{"compound": "bixbyite In2O3", "space_group": "No. 206", "system": "substitutional silver impurity at the indium site (Ag_In), on the In site with 6 O neighbours at a mean 2.18 Å, net spin 0 μB at charge +2 and 1 μB at charge +1", "method": "r2SCAN", "remark": "the host also self-traps holes; such energies were too low in their lab check", "vertical hole photoionization energy of the defect in charge state +2 [eV]": 0.83}